Simulation summary

At the r2SCAN+D4 level, ordered W6PoSe5.5S5.5 in #8 shows an incompressibility of 50 GPa.